Simulation summary

According to PET-OMat-S (machine-learned potential), CaCo2O3 (Cmmm) has a mean atomic volume of 12.8 Å³ per atom. According to HSE06 hybrid DFT, monoclinic In₄CuO₇ (C2/m) (at 4 GPa) has a theoretical band gap E_g of 0.00 eV. According to rev-vdW-DF2, HfV2SSe5 (P3m1) (on the lattice of HfZr2SSe5) has a density of states within about 0.2 eV of the Fermi energy of 0.732 states/eV per atom, a spin polarization near the Fermi level of 82.44 % and a largest local magnetic moment (spin contribution) of 1.386 Bohr magnetons. According to DFT (PBEsol), monoclinic Pd₃CoPtNi₅ (Pm) has a density of states within about 0.2 eV of the Fermi energy of 1.424 states/eV per atom, a spin polarization near the Fermi level of -65.56 % and a largest local magnetic moment (spin contribution) of 1.876 Bohr magnetons. According to rev-vdW-DF2, monoclinic ordered Sn₀.₇₅Si₀.₂₅SSe (P2/m) (+0.75% equibiaxial strain in (100)) has a hole eff. mass (directional harmonic avg.) of 0.826 m0, a strain-induced change in total energy of 1.096 meV atom⁻¹ and a ⟨σ_∥⟩ (tension positive) of 1.014 GPa. At the DFT (PBEsol) level, VCr2CoRh4 (I4/mmm) (remark: doubtful) shows a theoretical band gap E_g of 0.00 eV. According to DFT (PBEsol), cubic MgV₂S₄ (Fd3̄m) (parallel magnetic moments) has a largest local magnetic moment (spin contribution) of 1.833 Bohr magnetons, a density of states within about 0.4 eV of the Fermi energy of 0.763 states/eV per atom and a spin polarization near the Fermi level of 95.89 %. According to DFT-LDA, cubic NbFe₄Rh (F4̄3m) (moments aligned ↑↑↓↓) has a density of states within about 0.2 eV of the Fermi energy of 1.936 states/eV per atom, a largest local magnetic moment (spin contribution) of 1.140 Bohr magnetons and an energy referenced to the calculation started from parallel spins of 113.1 meV per Fe atom. At the HLE17 level, orthorhombic AsF₃ (Ama2) shows a photon energy at which the absorption coefficient reaches 10 μm⁻¹ of 6.624 eV, a reflectance (589 nm) of 3.789 %, an index of refraction n for 589 nm light of 1.483, an extinction coefficient at 589 nm of 0.000, an index of refraction n for 193 nm light of 2.004 and an extinction coefficient at 193 nm of 0.005. According to HSE06+D3, orthorhombic BiNS₂F₆ (Cmmm) (remark: doubtful: two programs disagree under rev-vdW-DF2) has a mean atomic volume of 18.5 Å³ per atom. According to HSE06 hybrid DFT, hexagonal RbKNaAs (P6₃mc) (using the RbKNaSb cell parameters) has a theoretical direct band gap of 0.393 eV. At the r2SCAN meta-GGA level, CaNiO2 (P4/mmm) shows a ρ_calc of 4.777 g/cm3, an average nearest-neighbor distance of 2.030 Å, a lattice parameter a of 3.766 Å, a cell parameter along the c axis of 3.205 Å and a mean distance d_avg of the 4 nearest atoms from the Ni site of 1.883 Å. At the DFT (PBEsol) level, Ti3Ni4 (I4/mmm) shows an elastic stiffness c33 of 274.2 GPa, an elastic stiffness c44 of 78.37 GPa and a Voigt-Reuss-Hill Poisson ratio ν_VRH of 0.404. According to DFT-LDA, trigonal PbMgZn₂Te₄ (P3m1) has an electron effective mass of 0.61 m0. According to DFT-LDA, tetragonal CrPt (P4/mmm) (uniaxial [001] strain of -3%, laterally clamped) has a net magnetization of 0.00 μB per atom. At the r2SCAN meta-GGA level, WB2 (R-3m) shows a density of states within about 0.2 eV of the Fermi energy of 0.127 states/eV per atom, a G_Hill of 259.5 GPa, a Hill-averaged Young's modulus of 613.5 GPa, an elastic stiffness c11 of 581.5 GPa, an elastic stiffness c12 of 176.0 GPa and an elastic stiffness c13 of 118.6 GPa. At the MACE-MPA-0 (machine-learned potential) level, rhombohedral HfZr₇C₄P (R3m) shows a formation enthalpy of -0.78 eV per atom. At the DFT (PBEsol) level, tetragonal Pt₄Mg₃Al (I4/mmm) shows a density of states within about 0.2 eV of the Fermi energy of 0.209 states/eV per atom, a G_Hill of 78.23 GPa, a Hill-averaged Young's modulus of 200.3 GPa, an elastic stiffness c11 of 242.2 GPa, an elastic stiffness c12 of 114.6 GPa and an elastic stiffness c13 of 112.9 GPa. According to r²SCAN+rVV10, cubic Cs₃SO₄F (P4̄3m) has an electron effective mass of 0.46 m0. According to mTASK, tetragonal ordered In₀.₇₅Ga₀.₂₅As₀.₇₅P₀.₂₅ (P4/mmm) (-1.2% equibiaxial strain in (001)) has a theoretical band gap E_g of 0.00 eV. According to DFT-LDA, delafossite AgInO₂ (-3% biaxial (112̄0) strain at constant perpendicular cell length) has an electron effective mass of 0.34 m0. According to HSE06 hybrid DFT, tetragonal Cu₃PTe₄ (I4̄2m) has a theoretical band gap E_g of 0.00 eV. According to DFT (PBEsol), tetragonal Mn₂CoInN (P4/mmm) (-2% equibiaxial strain in (001)) has an out-of-plane strain ε_⊥ for the (001) orientation of 1.749 %. According to DFT (PBEsol), tetragonal U₂Cu₂In (P4/mbm) (remark: not the ground state; without LO-TO splitting) has a highest optical phonon frequency at Γ of 216 cm^-1.